{"compound": "gaseous BiF⁻", "system": "doublet, anion of: bismuth monofluoride", "method": "ωB97X-D3(BJ)", "distance between Bi and F [Å]": 2.121}
{"compound": "IrIn3", "space_group": "Pnma", "system": "r2SCAN structure, axes c < a < b", "method": "r2SCAN + Boltzmann transport with a constant relaxation time", "remark": "this method missed its lab check on Hall coefficients for a constant mean free path", "normal Hall coefficient at 295 K (low field along a, negative for n-type conduction) [×10⁻¹⁰ m³/C]": 2.21, "low-field Hall coefficient R0 for H ∥ b at T = 295 K [×10⁻¹⁰ m³/C]": 2.94, "low-field ordinary Hall coefficient RH at 295 K for B ∥ c [×10⁻¹⁰ m³/C]": 5.42, "orientation-averaged normal Hall coefficient at 295 K (low field, negative for n-type conduction) [×10⁻¹⁰ m³/C]": 3.52}
{"compound": "SiHCl3/C54-TiSi2(131) (Si/Ti-terminated, axis convention a < b < c)", "method": "optB88-vdW//rev-vdW-DF2", "remark": "the same calculation in rev-vdW-DF2 missed its lab check on binding energies", "harmonic-oscillator adsorption free energy at 10 Pa, 200 °C [eV]": 0.20, "harmonic-oscillator adsorption free energy at 10 Pa, 300 °C [eV]": 0.44, "harmonic-oscillator adsorption free energy at 10 Pa, 400 °C [eV]": 0.68}
{"compound": "bare TiN(100) slab", "system": "bis(cyclopentadienyl)ruthenium adsorbed on a full inhibitor layer of butanal (bound by butanal → C4H7O* + ½ H2; 5.6 per nm²), less one molecule per cell,, 1.78 nm² periodic slab model", "method": "rev-vdW-DF2//r2SCAN+rVV10", "remark": "not checked against measurements", "energy of molecular adsorption, with negative values meaning bound [eV]": -0.48}
{"compound": "gas-phase ion-pair formation e⁻ + InMe(NCO) → In(NCO)⁻ + CH3⁺ + e⁻", "method": "CCSD(T)//ωB97X-D3(BJ)", "remark": "not checked against measurements", "thermochemical threshold at 0 K [eV]": 9.75}
{"compound": "Si2* on Si-terminated NbSi2(10-12)", "method": "rev-vdW-DF2", "net charge of the adsorbed species by Bader analysis [e]": -0.19, "adsorbate-induced work function change, one adsorbate per 1.53 nm² [eV]": -0.05, "highest harmonic wavenumber of the adsorbate [cm-1]": 449}
{"compound": "aqueous-phase scission of the germanium–silicon bond in Ge(SiH3)(OH)2-SiH3 (a molecular model for SiGe) by the HF2⁻ ion", "system": "microsolvated by 4 additional H2O, c(etchant) = 1 mol/L, direct path without an adduct", "method": "PBE0-D3(BJ)/SMD//B3LYP-D4", "remark": "this method missed its lab check", "reactant-complex free energy at 25 °C, referenced to the free reactants [kJ/mol]": 8.6, "free energy ΔG at 25 °C of the first activated complex, in which Ge-F forms as Ge-Si breaks, taking the separated reactants as zero [kJ/mol]": 130.1, "G_rel of the intermediate after bond scission and attachment of a new group to the center (25 °C, reference: separated reactants) [kJ/mol]": 118.0, "ΔG‡ of TS2 (2 H transfers) measured from the separated reactants at 25 °C [kJ/mol]": 126.2, "product-complex free energy at 25 °C, referenced to the free reactants [kJ/mol]": -0.7}
{"compound": "Σ27 (552)[1-10] symmetric tilt grain boundary in CsCl-type NiAl", "method": "GGA-PBEsol", "remark": "not checked against measurements; the cut leaves faces that lie above the crystal's plain ones", "separation energy [J/m²]": 3.09}
{"compound": "clean Cu(111)", "system": "1,3-diisopropylimidazol-2-ylidene adsorbed, A = 1.48 nm², P = 10 Pa", "method": "transition-state theory on rev-vdW-DF2//r2SCAN+rVV10", "remark": "this method missed its lab check on desorption", "log10 of the equilibrium fractional coverage of the molecular (non-dissociated) precursor state at 250 °C, ignoring its reactions": 0.0}
{"compound": "Ba-doped SrTiO3 perovskite (3 Ba replacing Sr per 4 f.u.)", "system": "lowest arrangement found, (001) film at +2% biaxial strain, space group Pmm2, pseudocubic axes a ≤ b, single domain at 0 K and fixed strain", "method": "LDA", "remark": "the same calculation in r2SCAN+rVV10 missed its lab check; for one orientation of the dopants; the cell is polar, so this may be a frozen ferroelectric's response; omits the quantum motion that keeps real SrTiO3 non-polar", "static relative permittivity εr (lowest principal value)": 30.8, "middle eigenvalue of the static dielectric tensor": 58.0, "maximum principal static relative permittivity": 98.8}
{"compound": "monoclinic hafnia", "system": "Sc–H complex (Sc_Hf–H_i), N↑ − N↓ equivalent to 1 μB at q = -1 and 0 μB at q = -2", "method": "DD-r2SCAN", "remark": "one charge is never the lowest (negative U); the pair isn't bound at some charges; such values missed their lab check", "vertical photoionisation energy for electron release from charge state -2 [eV]": 4.94}
{"compound": "monoclinic ZrO2", "space_group": "P21/c", "system": "Co on Zr's site, in its lowest form at each charge", "method": "HSE", "remark": "the supercell may bias an open shell's anisotropy; not checked against measurements", "slope of the defect formation energy versus biaxial strain in the (001) plane (tensile positive) for charge state 0 [meV/%]": 95, "strain derivative of the defect formation energy under uniaxial tension along [100], charge state 0 [meV/%]": 7}
{"compound": "amorphous In-Ga-Zn-O (In:Ga:Zn = 1:3:6)", "system": "Zn atom (neighbours O at 1.89, 1.93, 2.01 and 2.05 Å; nearest metal In at 3.08 Å; 4.38 Å from the defect) at an O vacancy (charge +1; the missing O was bonded to 1 Ga and 3 Zn; nearest metals Ga at 1.7 Å, Zn at 2.1 Å, Zn at 2.4 Å, Zn at 2.7 Å and Zn at 3.3 Å)", "method": "LAK on r2SCAN geometries", "remark": "not checked against measurements; a learned potential made the glass; the isotropic part lacks core polarization; this form is never the stable one in HSE06", "isotropic value of the ⁶⁷Zn hyperfine A tensor [MHz]": 22.1, "smallest-magnitude principal component of the zinc-67 hyperfine interaction [MHz]": 21.0, "intermediate-magnitude principal value of the ⁶⁷Zn hyperfine tensor [MHz]": 21.4, "principal value of A(⁶⁷Zn) with the largest magnitude [MHz]": 23.9}
{"compound": "diamond(100) slab with H surface coverage of 15.8 atoms per square nanometre, built from the bare (2×1) surface with symmetric dimers", "system": "reaction H(g) → H(surface), in-plane supercell area: 1.01 nm2", "method": "RPBE//r2SCAN+rVV10", "remark": "r2SCAN+rVV10 missed its lab check on metals; r2SCAN+rVV10's magnetism here may be an artefact", "cumulative average reaction energy up to this coverage, starting from zero [eV]": -4.08}
{"compound": "NiSi(010) (clean surface, Pnma indexing, b = shortest axis)", "system": "Cl atom (bonded to Si of the surface) of reacted SiMe2Cl2 (split into C2H6ClSi (on Ni and Si) and Cl (on Si)), at a coverage of 0.89/nm²", "method": "r2SCAN on r2SCAN+rVV10 geometries", "remark": "the thin slab distorts; the surface is metastable, as it has a lower form; other products may be lower", "Cl Bader charge (ground state) [e]": -0.78, "Bader charge of Cl with the core hole (hole charge included) [e]": -0.09, "adsorbate Bader electron gain in the core-hole state (overstates charge transfer)": 0.45}
{"compound": "monoclinic (P21/c) ZrO2 with Ge on 6.25% of the cation sites, with the dopants filling adjacent cation planes in turn, normal to the polar phase's b axis", "system": "stress-free, Zr30Ge2O64 cell", "method": "GGA-PBEsol", "remark": "not checked against measurements", "direction-averaged optical permittivity": 5.25}
{"compound": "silicon-rich hydrogenated amorphous silicon nitride (SiN:H) with 13% H (modelled as Si52N56H16)", "system": "reaction Si-Si + H2O → Si-OH + H-Si of one molecule with one Si-Si bond, lowest found in a search over such bonds", "method": "PBE0-D3(BJ) on r2SCAN+rVV10 geometries", "remark": "barely checked against measurements; the glass is a bond-switching model; probably about 0.2 eV too low, to judge by coupled cluster on molecules", "E(TS) − E(free molecule) − E(empty glass) [eV]": 0.13}
{"compound": "rutile cell of 8 TiO2 formula units with 2 Ti replaced with Y and 1 O atom removed", "system": "most stable of the arrangements considered, (110) epilayer, +2% equibiaxial strain, symmetry Imm2, ideal rutile lattice directions, a no longer than b", "method": "r2SCAN+rVV10", "remark": "not checked against measurements; for one orientation of the dopants", "cell parameter a [Å]": 4.751, "unit cell parameter b [Å]": 4.751, "cell parameter along the c axis [Å]": 3.205, "V/f.u. [Å³]": 36.08, "largest deviation of α, β or γ from 90° [deg]": 4.1}
{"compound": "clean Mo(110)", "system": "inhibitor layer of phenylphosphonic acid (bound by PhPO3H2 → PC6H6O3* + ½ H2), 1.54 nm² periodic slab model", "method": "r2SCAN+rVV10", "remark": "this method missed its lab check on layers' densities and losses", "saturation uptake per unit area, until sites run out or further molecules gain over 2.0 eV less than the first [molecules per nm²]": 2.0}
{"compound": "K dissolved interstitially in low-k organosilicate glass (SiCOH) with two CH3 groups for every three Si", "system": "defect charge +1, EF at mid-gap, mean over cells (lowest-energy site in each)", "method": "PBEsol on r2SCAN geometries", "remark": "not checked against measurements; the glass is a bond-switching model", "solution energy with bulk potassium as the reference state [eV]": -1.78, "solution energy relative to an isolated K atom [eV]": -2.71}
{"compound": "Ni single atom on freestanding graphene with a one-hexagon pore whose 6 edge atoms are singly passivated by F", "method": "HSE06+rVV10 on r2SCAN+rVV10 geometries", "remark": "the same calculation in r2SCAN+rVV10 missed its lab check; a lower state that displaces an atom of the sheet isn't counted", "adsorption energy at the most stable site, relative to the isolated atom (positive = bound) [eV]": 0.92, "most favorable site energy, adatom on the perfect sheet as reference [eV]": -0.35}
{"compound": "gaseous BMeCl2", "method": "PBE0-D3(BJ)", "magnitude of the dipole moment [D]": 1.44, "E(HOMO) [eV]": -8.96, "theoretical HOMO-LUMO energy gap [eV]": 7.67, "zero-point vibrational energy [kJ/mol]": 112.8, "S° at T = 298 K [J/(mol K)]": 309, "harmonic wavenumber of the most intense infrared absorption [cm-1]": 1038}
{"compound": "Mo_3/Si(100)-(2×1) with each dimer capped by one NH2 and one H, all NH2 groups lying along one side of the row", "system": "minimum-energy geometry found, adsorbate–surface reaction allowed", "method": "GGA-PBEsol", "remark": "the same calculation in r2SCAN+rVV10 missed its lab check; an atom lies within the surface; it reacts with the surface, and a lower structure may well be missing", "energy per atom relative to the bulk metal [eV]": 1.73, "average binding energy per atom of the supported cluster, free-atom reference (positive = bound) [eV]": 5.39}
{"compound": "a 5-layer stack of MoS2 in AbA CaC AbA CaC AbA stacking", "system": "sites lettered from the bottom, anions in capitals", "method": "r2SCAN+rVV10", "vdW gap d_vdW between layers 1 and 2 from the bottom (atomic plane to atomic plane) [Å]": 3.103, "vdW gap d_vdW between layers 2 and 3 from the bottom (atomic plane to atomic plane) [Å]": 3.093, "vdW gap d_vdW between layers 3 and 4 from the bottom (atomic plane to atomic plane) [Å]": 3.093, "vdW gap d_vdW between layers 4 and 5 from the bottom (atomic plane to atomic plane) [Å]": 3.103}
{"compound": "(101) surface of α-cristobalite SiO2 with a single-silanol density of 4.9 nm⁻²", "system": "surface O atom (bonded to Si, and to Mo of the adsorbate; 0.3 Å below the adsorbate-free surface's top heavy atom) beside the adsorbed product of the step O-MoCl2(OH)2* + H2O → O-MoCl(OH)3* + HCl (earlier: MoCl5 binds at O-H and loses Cl as HCl, then H2O replaces the grafted group's Cl with OH, releasing HCl (twice)), at a coverage of 0.61/nm²", "method": "r2SCAN ΔSCF on r2SCAN+rVV10 geometries", "remark": "its lab check passed, but had no case like this; the product may have lower forms", "BE(O 1s) relative to E_vac of the surface prior to adsorption (single-line experimental calibration) [eV]": 536.59, "O 1s binding energy shift relative to the substrate peak [eV]": -1.38, "initial-state O 1s chemical shift referenced to the substrate signal [eV]": -0.54, "screening component of the substrate-referenced oxygen 1s binding-energy shift [eV]": -0.84}
{"compound": "4H-silicon carbide", "system": "H–O complex (H_i–O_i), 4H polytype, charge -1, Cs symmetry, local vibrational mode: the 3rd highest of 4", "method": "HSE06 at r2SCAN's lattice", "remark": "the structure may be metastable in r2SCAN", "mode frequency (harmonic) [cm-1]": 1348}
{"compound": "SiH adsorbed on Ru(10-15)", "system": "periodic surface cell of 1.35 square nanometres", "method": "r2SCAN+rVV10//rev-vdW-DF2", "E_form per adsorbate (mean, 0.7 nm⁻², reference states SiH4(g), H2(g)) [eV]": -2.76, "E_form per adsorbate (mean, 5.9 nm⁻², reference states SiH4(g), H2(g)) [eV]": -2.47, "E_form per adsorbate (mean, 8.9 nm⁻², reference states SiH4(g), H2(g)) [eV]": -2.19, "E_form per adsorbate (mean, 10.3 nm⁻², reference states SiH4(g), H2(g)) [eV]": -2.13, "E_form per adsorbate (mean, 11.8 nm⁻², reference states SiH4(g), H2(g)) [eV]": -2.07, "E_form per adsorbate (mean, 13.3 nm⁻², reference states SiH4(g), H2(g)) [eV]": -1.86}
{"compound": "aqueous cleavage of the Si-Si bond of Si(SiH3)(PH2)(OH)-SiH3 (a cluster model of silicon with phosphorus) by HF", "system": "3 additional explicit water molecules, 1 M etchant, associative mechanism", "method": "DLPNO-CCSD(T)/CBS//B3LYP-D4 plus ωB97M-V/SMD solvation", "remark": "this method missed its lab check", "reactant-complex free energy at 25 °C, referenced to the free reactants [kJ/mol]": 26.9, "Gibbs energy change at 25 °C on going from the separated reactants to transition state 1 (Si-F formation accompanied by 2 H transfers) [kJ/mol]": 75.3, "free energy ΔG of the reaction intermediate referenced to infinitely separated reactants (adduct, 25 °C) [kJ/mol]": 57.0, "Gibbs free energy of TS2 (Si–Si cleavage with 2 H transfers) relative to the separated reactants at 25 °C [kJ/mol]": 104.8, "product-complex free energy at 25 °C, referenced to the free reactants [kJ/mol]": -87.3}
{"compound": "gaseous PCl3", "method": "PBE0-D3(BJ)", "magnitude of the dipole moment [D]": 0.50, "E(HOMO) [eV]": -8.23, "theoretical HOMO-LUMO energy gap [eV]": 6.86, "zero-point vibrational energy [kJ/mol]": 12.9, "S° at T = 298 K [J/(mol K)]": 312, "harmonic wavenumber of the most intense infrared absorption [cm-1]": 506}
{"compound": "loss of one H atom from adsorbed CHOH to the Si/Ti-terminated Ti5Si3(0001) surface, leaving COH* and H*", "method": "RPBE//rev-vdW-DF2", "remark": "not checked against measurements; its magnetic state may differ from rev-vdW-DF2's; the program warned about an electronic state", "reaction energy at infinite separation of the adsorbed species [eV]": -0.70}
{"compound": "a-SiC:H with 42 at.% H (modeled as Si40C44H60)", "system": "one H2 molecule, most favorable site in one cell, center to nearest glass atom 2.74 Å before insertion, shortest contact after insertion 2.60 Å for H–H", "method": "PBE0-D3(BJ) on r2SCAN+rVV10 geometries", "remark": "not checked against measurements; the glass is a bond-switching model", "gas insertion energy E_ins (w.r.t. the free gas, negative for binding) [eV]": -0.16}
{"compound": "amorphous InGaZnO4 quenched at 3 K/ps", "system": "O atom (bonded to 2 In and 1 Ga; 3.30 Å from the defect) at an O vacancy (charge 0; the missing O was bonded to 1 In, 1 Ga and 2 Zn; nearest metals In at 1.5 Å, Ga at 1.8 Å, Zn at 2.2 Å, Zn at 2.7 Å and Ga at 3.5 Å)", "method": "LAK on r2SCAN geometries", "remark": "such values missed their lab check; a learned potential made the glass; includes a lasting rearrangement of the glass", "¹⁷O quadrupole coupling constant (C_Q) [MHz]": 3.53}